BaSrCa2O2S2 [P3m1] was studied in r²SCAN, where its low-frequency dielectric constant equals 9.
Al2B3N5 [I-4m2] was studied in rMS-RPBEl, where its mean atomic volume equals 8 A^3/atom.
Within rSCAN, Tl2H2I3Br [Fmm2] (remark: doubtful: it includes the strain energy of another functional's geometry) is found to have a formation energy of -0.6 eV atom⁻¹.
hexagonal gallium(III) sulfide (-2% (0001) biaxial strain) was studied in GGA-PBEsol, where its E(ε) − E(0) equals 4.178 meV/atom and its average in-plane stress (σ_xx + σ_yy)/2 (tensile > 0) equals -1.693 GPa.